LAK on r2SCAN geometries gives an In atom (with a share of the trapped electrons; neighbours O at 2.13, 2.28 and 2.31 Å; nearest metal In at 3.19 Å; 3.54 Å from the defect) at interstitial H (charge -1; as a hydroxyl; nearest metals Zn at 2.4 Å, Zn at 2.5 Å, In at 2.7 Å, In at 2.7 Å and In at 3.5 Å) in amorphous In-Zn-O with In:Zn = 5:1 (remark: such values missed their lab check, which had only other elements; a learned potential made the glass; it may ionize in a larger cell; metals trap two of the electrons, and in HSE06 such forms are almost never as stable as charge +1; includes a lasting rearrangement of the glass) a ¹¹⁵In quadrupole coupling C_Q (eQV_zz/h) of -307 MHz and an asymmetry ηQ of the quadrupole coupling tensor of 0.41.
r2SCAN meta-GGA predicts that polar orthorhombic (space group No. 29) Hf0.5Zr0.5O2 co-substituted with Gd (3.12% of cation sites) and Sc (3.12% of cation sites) plus compensating O-site vacancies (1.56% of O sites) (0 GPa, one Hf15Zr15GdScO63 quasirandom supercell, lowest of the unconstrained ferroelectric switching paths found, 32 formula units) (remark: not checked against measurements) has a ferroelectric switching barrier of 38.2 meV per formula unit.
DD-r2SCAN gives the oxygen–silicon complex (O_i–Si_Hf) in o-HfO2 (Pca21) (most favourable atomic arrangement for each defect charge) (remark: not checked against measurements) a transition level ε(0/2−) measured from the VBM of 2.63 eV, a pressure coefficient of ε(0/-2) − EV of 12 meV/GPa and a d(EC − ET)/dp, 0/-2 level of -1 meV/GPa.
r2SCAN meta-GGA gives the nitrogen–nitrogen complex (N_O–N_O) in zircon-type HfSiO4 (defect charge of 0) a QTAIM charge of a single Hf atom 2.0 Å away from the defect centre of 2.61 e, a QTAIM charge of a single Si atom 2.1 Å away from the defect centre of 3.15 e, a QTAIM charge of a single Si atom 2.2 Å away from the defect centre of 3.15 e, an average partial charge from Bader analysis of 2 oxygen atoms 2.5 Å away from the defect center of -1.48 e, a QTAIM charge of a single Hf atom 2.7 Å away from the defect centre of 2.70 e and an average partial charge from Bader analysis of 2 oxygen atoms 2.8 Å away from the defect center of -1.48 e.
scalar-relativistic LDA gives a two-atom system of uncharged Ne and Fe in free space (ΔE = E_pair − ΣE_atom, lowest electronic state identified) (remark: not checked against measurements) an interatomic potential at 1 Å of 41.05 eV, an interatomic potential at 1.1 Å of 25.21 eV, an interatomic potential at 1.2 Å of 15.48 eV, an interatomic potential at 1.3 Å of 9.553 eV, an interatomic potential at 1.4 Å of 5.929 eV and an interatomic potential at 1.5 Å of 3.553 eV.
rev-vdW-DF2 gives the reaction MoF6* → MoF5* + F* on Mo(110) precovered with 10.7 F per nm² (1.12 nm² cell) (remark: the layer has a lower arrangement that the search missed; the layer rearranges into a higher form than its reference, and a lower one may exist; DFT didn't follow the whole path) a d(Mo–F) at the transition state for the bond being cleaved of 2.15 angstrom, an imaginary frequency of the transition state (magnitude, rigid slab) of 89 1/cm, a net adsorbate charge at the transition state from Bader analysis of -1.17 e and a change in forward activation energy on including zero-point energy of 0.00 eV.
r2SCAN meta-GGA predicts that an O atom (neighbours Ga at 1.88 Å (which has 4 O), Zn at 2.00 Å (3 O), Zn at 2.10 Å (4 O), In at 2.18 Å (5 O); 2.97 Å from the defect) at an O vacancy (charge +2; the missing O was bonded to 1 In, 1 Ga and 2 Zn; nearest metals Zn at 2.2 Å, In at 2.5 Å, Ga at 2.7 Å, Zn at 3.0 Å and In at 3.5 Å) in a-InGaZnO4 cooled at a rate of 3 × 10¹² K/s (remark: such values missed their lab check; a learned potential made the glass; includes a lasting rearrangement of the glass) has a C_Q (e²qQ/h) of ¹⁷O of -2.29 MHz and an asymmetry ηQ of the quadrupole coupling tensor of 0.59.
r2SCAN + Landauer transport gives the asymmetric 31° grain boundary (-1 1 -5)/(2 -1 4) in C54 TiSi2 (with a the shortest axis and c the longest) (remark: this method missed its lab check on pure metals' clean boundaries) a specific resistance of 2.08 fΩ m², a mean electron reflection probability for incidence from the (-1 1 -5) grain of 53.6 %, a mean electron reflection probability for incidence from the (2 -1 4) grain of 56.4 % and an area-normalized Landauer conductance of 0.2646 ×10¹⁵ S/m².
RPBE on r2SCAN geometries gives interstitial P in amorphous Ti37Al27C36 (largest interstitial voids as initial sites, relaxed, arithmetic mean over sites) (remark: not checked against measurements; a learned potential made the glass) an E_sol vs. bulk P of -0.44 eV.
transition-state theory on r2SCAN+rVV10 predicts that the reaction Hthd → thd* + H* (by O-H scission, opening one of the surface's Si-O bonds; Hthd = 2,2,6,6-tetramethyl-3,5-heptanedione (enol)) on SiOCH, modeled as methylated amorphous SiO2 with 2.8 Si-CH3 and 1.4 OH per nm² (1.45 nm² supercell, gas pressure 10 Pa) (remark: this method missed its lab check on sticking probabilities; one patch of a glass that a learned potential made; the product can fall back, so it assumes a further step that takes 1 s; the slab may have a lower form; with estimated vibrations) has a log10(r_net / s⁻¹) per site at 150 °C, competing reactions neglected of -16.6, a log10(r_net / s⁻¹) per site at 250 °C, competing reactions neglected of -16.5, a log10(r_net / s⁻¹) per site at 350 °C, competing reactions neglected of -16.4 and a log10(r_net / s⁻¹) per site at 450 °C, competing reactions neglected of -16.4.
r2SCAN on HSE06 geometries gives interstitial H in zinc-blende SiGe (F-43m) (an ordered alloy, charge 0, spin 1/2, about C3v symmetry, nucleus: Si with 4 Ge at 2.40 to 2.42 Å, 2.41 Å from the atom with the most spin, mean of 3 alike) (remark: this charge is never the stable one; probably depends on the cell's size; sensitive to the k-mesh; the isotropic part lacks core polarization) an isotropic part of the ²⁹Si hyperfine tensor of -2.77 MHz and a ²⁹Si dipolar hyperfine coupling T (A∥ = a_iso + 2T) of -2.23 MHz.
r2SCAN-D4//ωB97X-D3(BJ) predicts that the electron-induced dipolar dissociation of gaseous TiCl2(OH)2 into TiCl2(OH)⁺ and OH⁻ (remark: not checked against measurements) has a thermochemical reaction threshold ΔE(0 K) of 11.18 eV.
RPBE on rescaled r2SCAN geometries gives a free-standing 1.11 nm thick (0001) film of hexagonal molybdenum phosphide (MoP) (P-6m2) (7 atomic planes, Mo termination on each side, ordered O adsorption on the top surface at 5.5 atoms nm⁻²) (remark: not checked against measurements) an energy of adsorption per oxygen atom from 1/2 O2, negative when bound, neglecting zero-point vibrations of -3.84 eV.
r2SCAN with HSE06 band edges gives chromium at the zirconium position in rhombohedral lead zirconium titanium oxide (Pb2ZrTiO6) (R3m) (remark: a charge may not be stable; this method missed its lab check on levels) a no-phonon line energy for electron trapping by the defect in charge state 0 of 2.52 eV, a lattice relaxation energy for electron capture by the 0 charge state of 1.10 eV, a ⟨ħω⟩ (e⁻ capture, initial q = 0) of 69 meV, a classical barrier for nonradiative electron capture in the 0 charge state of 0.46 eV and a PL band width W(300 K) for electron capture by the 0 state of 0.69 eV.
r2SCAN meta-GGA predicts that Mg on Si's site in 3C-SiC (F-43m) has a magnesium Bader net charge at a total defect charge of -2 of 1.64 e.
transition-state theory on optB88-vdW//r2SCAN+rVV10 predicts that WF6 adsorbed on a full inhibitor layer of butanethiol (bound by BuSH → C4H9S* + ½ H2; 5.6 per nm²) on clean (100)-oriented TiN surface (1.78 nm² supercell, gas pressure 10 Pa) (remark: not checked against measurements; its electronic state is in doubt; the reference layer relaxed to a lower form; with estimated vibrations) has a log10(equilibrium coverage) of the molecularly adsorbed species at 400 °C, as a fraction of sites and with reactions neglected of -8.3.
LAK on r2SCAN geometries predicts that a Zn atom (bonded to 4 O at 1.88 to 2.08 Å) in amorphous Ga-Zn-O with Ga:Zn = 1:5 (quenched sample no. 2, free of defects) (remark: such values missed their lab check; a learned potential made the glass) has an electric quadrupole interaction constant C_Q(⁶⁷Zn) of 31.4 MHz.
r2SCAN ΔSCF gives the oxygen–hydrogen complex (O_i–H_i) in monoclinic Ga2O3 (charge +1, on the O site with 3 Ga at 1.84 to 1.94 Å, atom: O with 1 O at 1.43 Å and 2 Ga at 1.87 to 1.95 Å, bonded to the defect's own O) (remark: such values missed their lab check) a ΔEB(O 1s) relative to the same site in the perfect lattice of 2.44 eV, an O 1s core-level shift with respect to the site-averaged pristine bulk value of 2.22 eV, an initial-state component of the oxygen 1s XPS chemical shift, referenced to the same crystallographic site in the defect-free host of 2.23 eV and a ΔEB(O 1s) due to final-state effects (vs. the same site in the pristine host) of 0.21 eV.
RPBE on rescaled r2SCAN geometries predicts that a free-standing 1.42 nm thick (110) film of NiAl (Pm-3m) (7 atomic layers) (remark: this method missed its lab check on elements' work functions) has a work function of 4.63 eV.
HSE06 on r2SCAN geometries gives a Ga atom (bonded to 4 O; 2.83 Å from the defect) at interstitial H (charge -1; as H on metal; nearest metals Zn at 1.7 Å, Zn at 1.7 Å, Ga at 2.8 Å, Zn at 3.0 Å and In at 3.1 Å) in amorphous phase of In-Ga-Zn-O with 5:1:6 cation stoichiometry (remark: such values missed their lab check; a learned potential made the glass; usually not the lowest form at this charge) a ⁷¹Ga C_Q of 16.5 MHz.
optB88-vdW//rev-vdW-DF2 predicts that the reaction CH2CCH2* → CH2CCH* + H* on Al-terminated θ-CuAl2(001) (remark: the same calculation in rev-vdW-DF2 missed its lab check; the surface itself rearranges) has an ETS − EIS, with the adsorbed reactant as initial state of 1.29 eV and a transition-state energy referenced to the vapor-phase reactant of -0.91 eV.
r2SCAN molecular dynamics predicts that the recoil ejection of NH from the surface of structurally rearranged amorphous Si3N4 surface bearing NH2 and NH groups (COM kick to NH along the outward normal, E_recoil = 10.53 eV, 2 N-Si bonds to slab, group's N at depth 2.12 Å from topmost atom, A_cell = 1.16 nm², T = 0 K, one run) (remark: a learned potential made the glass) has a NH restoring force (t = 57.8 fs) of 0.40 eV/Å, a NH restoring force (t = 72.8 fs) of 0.20 eV/Å and a NH restoring force (t = 87.8 fs) of 0.14 eV/Å.
RPBE + transition-state theory with r2SCAN vibrations gives the Ni adatom on Ni-terminated δ-Ni2Si(100) (non-reconstructed surface, lowest-γ termination) (remark: the same calculation in r2SCAN missed its lab check on pure metals' adatoms; a lower path may exist) a log10 D of the defect itself, not weighted by its concentration, in cm²/s at 300 °C across [010] of -13.3, a lg(δD) for surface mass transport, δD in cm³/s, T = 100 °C, across [010], stoichiometric crystal of -32.0, a lg(δD) for surface mass transport, δD in cm³/s, T = 300 °C, across [010], stoichiometric crystal of -24.0 and a lg(δD) for surface mass transport, δD in cm³/s, T = 400 °C, across [010], stoichiometric crystal of -21.8.
r2SCAN meta-GGA gives hexagonal Ba5Ga5Sn intermetallic (P-6m2) (geometry optimized at the r²SCAN level) an average Fermi velocity of 4.86 ×10⁵ m/s.